DFT results

MoV3C4 in Pmm2; HSE06; density of states within about 0.2 eV of the Fermi level: 0.449 states/eV per atom